{"compound": "Ba3RhPt6B2", "space_group": "R-3m", "method": "r²SCAN", "average volume per atom [Å³/atom]": 18}
{"compound": "Ti3C2As", "space_group": "P63/mmc", "method": "r²SCAN", "average volume per atom [Å³/atom]": 12}
{"compound": "Na3Mn4Te6", "space_group": "C2/m", "method": "r2SCAN+rVV10", "average volume per atom [Å³/atom]": 29}
{"compound": "Ca2Pd6Si", "space_group": "R-3m", "method": "r²SCAN", "average volume per atom [Å³/atom]": 17}
{"compound": "HfRhAu2", "space_group": "P4/nmm", "method": "r²SCAN", "average volume per atom [Å³/atom]": 17}
{"compound": "Ba8PdAs2", "space_group": "C2/m", "method": "r²SCAN", "average volume per atom [Å³/atom]": 49}
{"compound": "CoFeRhSe4", "space_group": "P4122", "method": "r²SCAN", "average volume per atom [Å³/atom]": 19}
{"compound": "Fe3Ir3Ga2", "space_group": "Pmmm", "method": "r²SCAN", "average volume per atom [Å³/atom]": 13}
{"compound": "Sc3PtN", "space_group": "Cmcm", "method": "r²SCAN", "average volume per atom [Å³/atom]": 17}
{"compound": "SrMn2AsN2", "space_group": "P-1", "method": "r²SCAN", "average volume per atom [Å³/atom]": 19}
{"compound": "Zn2PdF8", "space_group": "C2/m", "method": "r²SCAN", "average volume per atom [Å³/atom]": 12}
{"compound": "Ti4CrIr3", "space_group": "P4/mmm", "method": "r²SCAN", "average volume per atom [Å³/atom]": 15}
{"compound": "K3Ca2RhO6", "space_group": "C2/m", "method": "r²SCAN", "average volume per atom [Å³/atom]": 15}
{"compound": "Sr3PdAg2", "space_group": "Pnma", "method": "r²SCAN", "average volume per atom [Å³/atom]": 31}
{"compound": "Zr3CBi", "space_group": "Cmmm", "method": "r²SCAN", "average volume per atom [Å³/atom]": 20}
{"compound": "BaSiS3", "space_group": "C2/c", "method": "r2SCAN+rVV10", "average volume per atom [Å³/atom]": 29}